compound	symmetry	functional	remark	net magnetic moment [μB/atom]
Cu4GaSn	Cmcm	r²SCAN	-	0.00
Th2Tc2C3	C2/m	r²SCAN	-	0.00
HfZrCN	R3m	r²SCAN	-	0.00
MgAl2S4	Pnma	r²SCAN	-	0.00
ZrMn6Si6	P6/mmm	r²SCAN	-	0.00
Ba4FeNbO8	P2_1/c	r²SCAN+U	the magnetic order is undecided	0.18
Sc3NiAs2	Pnma	r²SCAN	-	0.00
Sc7Tl3	Cmmm	r²SCAN	the magnetic order is undecided	0.00